Calculated properties

Calculations on Rh2P (Fm-3m) (r2SCAN structure) with r2SCAN yield a product ρλ of resistivity and mean free path (constant mean free path) of 9.60 ×10⁻¹⁶ Ω m².
With HSE06, we obtain for Re3B (Cmcm) (remark: not checked against measurements; the lattice has imaginary phonons at 295 K in one or more functionals) a product ρλ of resistivity and mean free path (constant mean free path, along a) of 7.35 ×10⁻¹⁶ Ω m², a product ρλ of resistivity and mean free path (constant mean free path, along b) of 16.5 ×10⁻¹⁶ Ω m², a product ρλ of resistivity and mean free path (constant mean free path, along c) of 8.28 ×10⁻¹⁶ Ω m² and a product ρλ of resistivity and mean free path (constant mean free path, averaged over directions) of 9.46 ×10⁻¹⁶ Ω m².
With r2SCAN with spin–orbit coupling, we obtain for AlB2-type lutetium diboride (geometry optimized at the r²SCAN level) a product ρλ of resistivity and mean free path (constant mean free path, along a) of 10.3 ×10⁻¹⁶ Ω m², a product ρλ of resistivity and mean free path (constant mean free path, along c) of 12.4 ×10⁻¹⁶ Ω m² and a product ρλ of resistivity and mean free path (constant mean free path, from the conductivity's mean over directions) of 10.9 ×10⁻¹⁶ Ω m².
With PBEsol, we obtain for MgPd5P (P4/mmm) (r2SCAN structure) a product ρλ of resistivity and mean free path (constant mean free path, along a) of 21.4 ×10⁻¹⁶ Ω m², a product ρλ of resistivity and mean free path (constant mean free path, along c) of 13.9 ×10⁻¹⁶ Ω m² and a product ρλ of resistivity and mean free path (constant mean free path, from the conductivity's mean over directions) of 18.1 ×10⁻¹⁶ Ω m².
With LAK, we obtain for Pb2P3O10 (Cm) (r2SCAN cell and atomic positions, with b > a > c) a product ρλ of resistivity and mean free path (constant mean free path, from the conductivity's mean over directions) of 43.5 ×10⁻¹⁶ Ω m².
Calculations on PtHg2 (P4/mmm) (geometry optimized at the r²SCAN level) with r2SCAN (remark: the lattice has imaginary phonons at 295 K in one or more functionals) yield a product ρλ of resistivity and mean free path (constant mean free path, along a) of 12.0 ×10⁻¹⁶ Ω m², a product ρλ of resistivity and mean free path (constant mean free path, along c) of 17.9 ×10⁻¹⁶ Ω m² and a product ρλ of resistivity and mean free path (constant mean free path, from the conductivity's mean over directions) of 13.5 ×10⁻¹⁶ Ω m².
With r2SCAN, we obtain for LuIr2 (Fd-3m) (r2SCAN structure) a product ρλ of resistivity and mean free path (constant mean free path) of 21.7 ×10⁻¹⁶ Ω m².
Calculations on Li2AuSn (F-43m) (geometry optimized at the r²SCAN level) with LAK yield a product ρλ of resistivity and mean free path (constant mean free path) of 12.0 ×10⁻¹⁶ Ω m².
With HSE06, we obtain for C15 LuNi2 (geometry optimized at the r²SCAN level) a product ρλ of resistivity and mean free path (constant mean free path) of 16.6 ×10⁻¹⁶ Ω m².
With r2SCAN with spin–orbit coupling, we obtain for YNi4As2 (P4_2/mnm) (geometry optimized at the r²SCAN level) a product ρλ of resistivity and mean free path (constant mean free path, along a) of 22.9 ×10⁻¹⁶ Ω m², a product ρλ of resistivity and mean free path (constant mean free path, along c) of 11.8 ×10⁻¹⁶ Ω m² and a product ρλ of resistivity and mean free path (constant mean free path, from the conductivity's mean over directions) of 17.4 ×10⁻¹⁶ Ω m².
Calculations on ScPdGa (Pnma) (r2SCAN structure, axes b < a < c) with LAK yield a product ρλ of resistivity and mean free path (constant mean free path, along a) of 9.47 ×10⁻¹⁶ Ω m², a product ρλ of resistivity and mean free path (constant mean free path, along b) of 13.7 ×10⁻¹⁶ Ω m², a product ρλ of resistivity and mean free path (constant mean free path, along c) of 20.6 ×10⁻¹⁶ Ω m² and a product ρλ of resistivity and mean free path (constant mean free path, from the conductivity's mean over directions) of 13.2 ×10⁻¹⁶ Ω m².
With r2SCAN with spin–orbit coupling, we obtain for La2Cu2In (P4/mbm) (geometry optimized at the r²SCAN level) a product ρλ of resistivity and mean free path (constant mean free path, along a) of 22.1 ×10⁻¹⁶ Ω m², a product ρλ of resistivity and mean free path (constant mean free path, along c) of 13.8 ×10⁻¹⁶ Ω m² and a product ρλ of resistivity and mean free path (constant mean free path, from the conductivity's mean over directions) of 18.4 ×10⁻¹⁶ Ω m².
With HSE06, we obtain for Zr5Sn3C (P6_3/mcm) (geometry optimized at the r²SCAN level) a product ρλ of resistivity and mean free path (constant mean free path, along a) of 32.3 ×10⁻¹⁶ Ω m², a product ρλ of resistivity and mean free path (constant mean free path, along c) of 14.7 ×10⁻¹⁶ Ω m² and a product ρλ of resistivity and mean free path (constant mean free path, from the conductivity's mean over directions) of 23.1 ×10⁻¹⁶ Ω m².
With HSE06, we obtain for Re3Ge7 (Cmcm) (r2SCAN-relaxed structure, a < b < c) a product ρλ of resistivity and mean free path (constant mean free path, along a) of 35.8 ×10⁻¹⁶ Ω m², a product ρλ of resistivity and mean free path (constant mean free path, along b) of 228 ×10⁻¹⁶ Ω m², a product ρλ of resistivity and mean free path (constant mean free path, along c) of 322 ×10⁻¹⁶ Ω m² and a product ρλ of resistivity and mean free path (constant mean free path, from the conductivity's mean over directions) of 84.7 ×10⁻¹⁶ Ω m².
With PBEsol, we obtain for La3V2N6 (I4/mmm) (geometry optimized at the r²SCAN level) a product ρλ of resistivity and mean free path (constant mean free path, along a) of 21.0 ×10⁻¹⁶ Ω m², a product ρλ of resistivity and mean free path (constant mean free path, along c) of 171 ×10⁻¹⁶ Ω m² and a product ρλ of resistivity and mean free path (constant mean free path, from the conductivity's mean over directions) of 29.6 ×10⁻¹⁶ Ω m².
Calculations on RhPb2 (I4/mcm) (geometry optimized at the r²SCAN level) with r2SCAN yield a product ρλ of resistivity and mean free path (constant mean free path, along a) of 14.1 ×10⁻¹⁶ Ω m², a product ρλ of resistivity and mean free path (constant mean free path, along c) of 20.2 ×10⁻¹⁶ Ω m² and a product ρλ of resistivity and mean free path (constant mean free path, from the conductivity's mean over directions) of 15.7 ×10⁻¹⁶ Ω m².